{"compound": "HfZr3S8", "space_group": "Amm2", "method": "GGA-PBE", "ΔE_f [eV atom⁻¹]": -1.32}
{"compound": "Cs2AgSbCl6 double perovskite", "space_group": "Fm-3m", "method": "PW91", "remark": "doubtful: it includes the strain energy of another functional's geometry", "ΔE_f [eV atom⁻¹]": -1.36}